Simulation summary

C38H34Br2P2Pd [P-1] / r2SCAN+rVV10 / distance to the next valence band 0.05 eV
Li2CdZrF8 [I-4] / r²SCAN / distance to the next valence band 0.00 eV
TaOBrCl2 [C2/m] / r2SCAN+rVV10 / distance to the next valence band 0.02 eV
Cs2 O4 Ta1 Tl1 [Imm2] / r²SCAN / distance to the next valence band 0.49 eV
Al11 N1 O15 [P1] / r²SCAN / distance to the next valence band 0.07 eV
Ca1 F8 Li2 Zr1 [I-4] / r²SCAN / distance to the next valence band 0.00 eV
pachnolite (NaCaAlF6·H2O) / r²SCAN / distance to the next valence band 0.00 eV
Bi1 I1 Te1 [P63mc] / r2SCAN+rVV10 / distance to the next valence band 0.16 eV
Ba1 Ca1 Ge1 O4 [P21/m] / r²SCAN / distance to the next valence band 0.23 eV
LaAgOTe [P4/nmm] / r²SCAN / distance to the next valence band 0.00 eV
ordered AgTe0.5S0.5 [Cm] / r2SCAN+rVV10 / distance to the next valence band 0.81 eV
C49H26 [P1] / r2SCAN+rVV10 / distance to the next valence band 0.10 eV
Bi1 K2 La1 S4 [P2/m] / r2SCAN+rVV10 / distance to the next valence band 0.43 eV
Ca3 O6 Te1 [R-3] / r²SCAN / distance to the next valence band 0.02 eV
Cs1 Ge1 S4 Tb1 [P21] / r2SCAN+rVV10 / distance to the next valence band 0.03 eV
Ce1 S7 Sr3 [Imm2] / r2SCAN+rVV10 / distance to the next valence band 0.21 eV
ordered BaTe0.5Se0.5 [R3m] / r2SCAN+rVV10 / distance to the next valence band 0.00 eV
Na4Ag2BiAs [Amm2] / r²SCAN / distance to the next valence band 0.12 eV
Br3 Pr1 [P63/m] / r2SCAN+rVV10 / distance to the next valence band 0.00 eV
F6 Hg1 In1 Li1 [P42nm] / r²SCAN / distance to the next valence band 0.00 eV
Rb3La2YSe6 [C2/m] / r2SCAN+rVV10 / distance to the next valence band 0.00 eV
Rb3Tb2DyO6 [C2/m] / r²SCAN / distance to the next valence band 0.00 eV
H6 K2 O6 Pd1 [R-3] / r²SCAN / distance to the next valence band 0.07 eV
SrCdGeCl6 [P42nm] / r2SCAN+rVV10 / distance to the next valence band 0.00 eV